Computed values

Crystal	Space group	System	measured	Method	Remark	Result
Fe2P-type Pt2Ge	-	-	-	r2SCAN, intrinsic part, bands filled at 300 K	-	spin Hall conductivity in r2SCAN with the spin along its own flow 197 ħ/e S/cm; spin Hall conductivity in r2SCAN 224 ħ/e S/cm
Nb1 O6 Sr2 Y1	P2_1/c, #14	-	-	r2SCAN+rVV10	-	bulk modulus 151 GPa
S2 Te2 Y3	C2/m, #12	-	-	Eliashberg theory (on r2SCAN's linear response, with PBEsol's spin-orbit correction)	-	Sommerfeld coefficient γ in r2SCAN, with any correction for spin-orbit coupling 5.10 mJ/(mol K²); superconducting temperature by anisotropic Eliashberg theory in r2SCAN, with any correction for spin-orbit coupling 0.0 K; electron-phonon coupling λ 0.25; superconducting temperature by isotropic Eliashberg theory 0.0 K; product of λ and the phonons' mean square energy in r2SCAN, with any correction for spin-orbit coupling 92 meV²; logarithmic mean energy of the phonons that couple in r2SCAN, with any correction for spin-orbit coupling 15.2 meV
Ca3Ag6In5	Immm	-	-	anisotropic Eliashberg theory in PBEsol	-	superconducting temperature by anisotropic Eliashberg theory 0.6 K
P3 Sn4	R-3m, #166	-	density = 5.87 g/cm³ (As3Sn4 type, X-ray diffraction)	optB86b-vdW	-	density 5.77 g/cm³; energy above competing phases -15 meV/atom; states at Fermi level 0.27 per eV per atom
Cu2 Rh1 Zr1	Pmmn, #59	(211) surface plane	-	r2SCAN+rVV10	-	work function 4.23 eV
C1 Si1 V2	P6_3/mmc, #194	(10-10) surface plane	-	DFT (r2SCAN)	-	work function 4.10 eV
CsCl-type CaO	-	(210) surface plane	CaO (Fm-3m): mean surface energy = 1.31 J/m² (heat of solution)	DFT (r2SCAN)	perhaps lowered by a distortion	surface energy 0.64 J/m²